With DFT-r2SCAN, we obtain for Mg2CdZnSe4 in Cm (+1.6% biaxial strain in the (001) plane, other dimensions held) a low-frequency dielectric constant of 8.5.
With DFT-r2SCAN, we obtain for barium zinc fluoride (Ba2ZnF6) in P-3m1 a low-frequency dielectric constant of 13.2.
Calculations on BaNiF6 in R-3 with PBEsol+U yield a low-frequency dielectric constant of 11.0.
Calculations on Cs2ThCl4Br2 in C2/m with DFT-r2SCAN yield a low-frequency dielectric constant of 7.6.
With DFT-r2SCAN, we obtain for zinc-blende AlAs in F-43m (+2% biaxial strain in the (111) plane, other dimensions held) a low-frequency dielectric constant of 10.6. As measured, unstrained AlAs (zincblende, F-43m) has a static permittivity of 10.1 (300 K).
With DFT-r2SCAN, we obtain for strontium lead telluride (SrPb5Te6) in C2/m (at 3 GPa) a low-frequency dielectric constant of 75.7.
With DFT-r2SCAN, we obtain for Ca3SiF2 in Cmcm a low-frequency dielectric constant of 22.2.
With DFT-PBEsol, we obtain for B3AlN4 in Cm a low-frequency dielectric constant of 8.9.
With DFT (LDA), we obtain for BeCN2 in I-4m2 a low-frequency dielectric constant of 6.4.
Calculations on potassium gallium selenide (KGaSe2) in I-42d with DFT-r2SCAN yield a low-frequency dielectric constant of 10.1.
With DFT-PBEsol, we obtain for ZnGa2STe2Se in P1 (+1.6% biaxial strain in the (100) plane, other dimensions held) (remark: doubtful) a low-frequency dielectric constant of 12.3.
With DFT-PBEsol, we obtain for CsRbP2F8 in C2 (on the lattice of CsRbAs2F8) a low-frequency dielectric constant of 9.7.
With r2SCAN+D3(BJ), we obtain for Cs2N3I in P4/mbm a low-frequency dielectric constant of 5.9.
With DFT-r2SCAN, we obtain for Rb2BiSbO4 in C2 (+1.5% uniaxial strain along [100]) a low-frequency dielectric constant of 10.7.
With DFT-r2SCAN, we obtain for KNaCa2Cl2Br4 in Amm2 a low-frequency dielectric constant of 7.8.
With DFT-PBEsol, we obtain for Ba2CaCdC4O12 in Pm a low-frequency dielectric constant of 12.5.
Calculations on BaSrMgMoO6 in F-43m with r2SCAN+D3(BJ) yield a low-frequency dielectric constant of 26.0.
Calculations on Cu2AlGaTe4 in I-4 with PBEsol+U (remark: doubtful) yield a low-frequency dielectric constant of 12.1.
With DFT-r2SCAN, we obtain for barium zirconium oxide in I4/mcm (+1.5% biaxial strain in the (001) plane) (remark: doubtful) a low-frequency dielectric constant of 81.0. Measurements on unstrained BaZrO3 (cubic perovskite, Pm-3m) find a static permittivity of 43.
Calculations on sodium copper carbide (NaCuC2) in P4/mmm with DFT-PBEsol (remark: doubtful) yield a low-frequency dielectric constant of 6.9.
Calculations on LiLa2AuO2Te2 in P-4m2 (+1.5% biaxial strain in the (001) plane, other dimensions held) with r2SCAN+D3(BJ) yield a low-frequency dielectric constant of 21.8.
With r2SCAN+D3(BJ)-ATM, we obtain for sodium lithium tantalum oxide (NaLi2TaO4) in C2/m a low-frequency dielectric constant of 36.6.
With DFT-PBEsol, we obtain for AgGaSe2O8 in C2/m (remark: doubtful) a low-frequency dielectric constant of 10.1.
With DFT-r2SCAN, we obtain for Li2CdSiSe2STe in Cm (+0.8% biaxial strain in the (001) plane) a low-frequency dielectric constant of 8.5.
Calculations on Cs2KZrOH5 in I4mm with DFT-r2SCAN yield a low-frequency dielectric constant of 9.8.
Calculations on CuAlSTe in Cc (+3% biaxial strain in the (001) plane, other dimensions held) with DFT-r2SCAN yield a low-frequency dielectric constant of 9.9.
With DFT-r2SCAN, we obtain for Sr2SeTe in R-3m a low-frequency dielectric constant of 10.6.
With DFT-PBEsol, we obtain for zinc gallium telluride in P-42m (on the lattice of ZnAl2Te4) (remark: doubtful) a low-frequency dielectric constant of 14.1.
Calculations on KHI2 in R-3m with r2SCAN+D3(BJ) yield a low-frequency dielectric constant of 8.8.
Calculations on potassium yttrium oxide (KYO2) in P6_3/mmc with DFT-PBEsol yield a low-frequency dielectric constant of 13.7.
Calculations on CaBi2HfO6 in R3 (at 6 GPa) with DFT-r2SCAN yield a low-frequency dielectric constant of 38.2.
With DFT-r2SCAN, we obtain for beryllium cadmium zinc telluride (BeCdZn2Te4) in Cm a low-frequency dielectric constant of 10.3.